Calculated properties

At the DFT (r2SCAN) level, the F–Si complex (F_O–Si_Hf) in ordered Hf0.5Zr0.5O2 [Pc] (polar orthorhombic phase, Hf and Zr in alternate (001) planes, charge +1, at a 3-fold site of O, C1 symmetry, atom: the defect's Si, with 4 O and 1 Zr as neighbours) shows an on-site force constant along the stiffest axis (all other atoms fixed) of 53.8 eV/Å², an on-site force constant along the intermediate principal axis (all other atoms fixed) of 44.1 eV/Å² and a self-force constant along the softest principal axis with the rest of the lattice frozen of 28.1 eV/Å².
At the HISS level, a Si dangling bond (backed by three C) with added SH near the interface of Al2O3 on 4H-SiC(0001) (0.9 Å into the 4H-SiC from interface 1, the Si face, (0001), of 4H-SiC against Al2O3) (remark: one site in one model; a metastable level in HSE06; a lower structure may be missing; the passivant also bonds to other atoms; the passivant doesn't stay bonded at the defect; the defect moves or rebonds away from this site; a nearby site is lower; a lower state of another sort isn't counted; its depth differs with its charge; the same calculation in HSE06 missed its lab check) shows a (+1/0) charge transition level above the VBM of 4H-SiC of 0.80 eV.
At the DFT (r2SCAN) level, substitutional P on the Ti site in amorphous Ti42C17N41 (mean over sites) (remark: not checked against measurements; a learned potential made the glass; only 1 site gave a value; sites were chosen for an easy hop of the host's atom) shows a relative activation energy for vacancy hopping vs Ti (barrier difference less binding) of 0.16 eV.
According to DD-PBE0 on HSE06 geometries, a substitutional Rh impurity at the Ti site (Rh_Ti) in tetragonal strontium titanium oxide (charge +1, spin 1, about C1 symmetry, nucleus: O with 1 Ti at 1.93 Å, 1 Rh at 1.99 Å and 2 Sr at 2.67 to 2.70 Å, 1.99 Å from the atom with the most spin) (remark: some of the distortion may be the host's own) has an isotropic ¹⁷O hyperfine constant A_iso of -0.17 MHz, a ¹⁷O anisotropic HFCC A_aniso (A∥ = A_iso + 2A_aniso) of -2.67 MHz, a ¹⁷O C_Q of -5.53 MHz and a Voronoi spin population of the atom of 0.023 electrons.
According to binary-encounter-Bethe (BEB) theory on G0W0 levels//ωB97X-D3(BJ), gaseous MgCl(NCO) (name: chloro(isocyanato)magnesium) (remark: not checked against measurements) has an electron energy at the peak of the ionisation cross section of 74 eV.
At the ωB97X-D3(BJ) level, gaseous W((CH3)3CN)2(N(CH3)2)I shows a magnitude of the dipole moment of 3.73 D.
At the hybrid DFT (HSE06) level, the N–N complex (N_O–N_O) in θ-aluminium oxide [C2/m] (charge -1, spin 1/2, on the O site with 3 Al at a mean 1.79 Å and the O site with 3 Al at a mean 1.79 Å, about C2h symmetry, nucleus: Al with 1 N at 1.85 Å and 5 O at 1.90 to 2.05 Å, 1.85 Å from the atom with the most spin, mean of 2 alike) (remark: this charge is never the stable one; the isotropic part lacks core polarization) shows an isotropic ²⁷Al HFCC of -20.1 MHz and an axial part b of the aluminum-27 hyperfine interaction (A∥ = A_iso + 2b) of -0.69 MHz.
At the binary-encounter-Bethe (BEB) theory on G0W0 levels//ωB97X-D3(BJ) level, gaseous NHF (name: fluorohydridonitrogen) (remark: not checked against measurements) shows an electron collisional ionisation rate coefficient in a Maxwellian plasma with kT_e = 2 eV of 2.1e-17 m³/s, an electron collisional ionisation rate coefficient in a Maxwellian plasma with kT_e = 3 eV of 2.6e-16 m³/s, an electron collisional ionisation rate coefficient in a Maxwellian plasma with kT_e = 5 eV of 2.3e-15 m³/s and an electron collisional ionisation rate coefficient in a Maxwellian plasma with kT_e = 10 eV of 1.6e-14 m³/s.
At the r²SCAN+rVV10 level, a free-standing (110) film of 10 cation layers cut from zinc blende (F-43m) GaN (indexed on a 4.5 × 4.5 × 4.5 Å cell, 2×2 cell, with 3 HF taken up on each face per 57 Å² cell) (remark: not checked against measurements) shows a layer-averaged bond length for cation layer 1 (layer 1 outermost, both faces averaged) of 1.882 angstrom, a layer-averaged bond length for cation layer 2 (layer 1 outermost, both faces averaged) of 1.946 angstrom, a layer-averaged bond length for cation layer 3 (layer 1 outermost, both faces averaged) of 1.950 angstrom, a layer-averaged bond length for cation layer 4 (layer 1 outermost, both faces averaged) of 1.948 angstrom and a layer-averaged bond length for cation layer 5 (layer 1 outermost, both faces averaged) of 1.948 angstrom.
According to DFT (r2SCAN), an In atom (bonded to 6 O; 2.59 Å from the defect) at two interstitial H from a split H2 (charge 0; as one H on metal and a hydroxyl; the metals nearest to either H are In at 1.8 Å, In at 2.6 Å, In at 2.6 Å, In at 2.6 Å and In at 2.7 Å) in amorphous In-Ga-Zn oxide (In:Ga:Zn = 4:1:1) (remark: not checked against measurements; a learned potential made the glass; with the core hole its sign may differ) has an initial-state In 1s binding energy relative to the average for indium in the defect-free film of 0.03 eV and an In 1s binding energy shift without final-state effects, relative to the same atom in the absence of the defect of 0.19 eV.
According to DFT (r2SCAN), dissolved Au in Mo2C [Pbcn] (rich limits set by the pure elements or spontaneous vacancies, ignoring other compounds) (remark: this method missed its lab check) has an equilibrium activation energy for diffusion by the Mo vacancy mechanism, relative to its most stable site (Mo-rich limit) of 4.85 eV and an activation energy for Mo-vacancy-mediated diffusion at equilibrium under C-rich conditions, referenced to the most stable site of 4.60 eV.
According to r²SCAN ΔSCF on r²SCAN+rVV10 geometries, a C atom (bonded to 3 H and Al; one of 2 alike) of intact adsorbed AlMe3 on bare GaAs(110) (coverage 0.74 per nm²) (remark: not checked against measurements) has a shift in C 1s binding energy from that of C bonded to 3 H and Al in gaseous trimethylaluminum (TMA) of -1.00 eV, an initial-state shift ΔE_init(C 1s) relative to C bonded to 3 H and Al in a free AlMe3 molecule of 0.53 eV and a screening (final-state) component of the C 1s XPS shift relative to C bonded to 3 H and Al in free Al(CH3)3 molecules of -1.53 eV.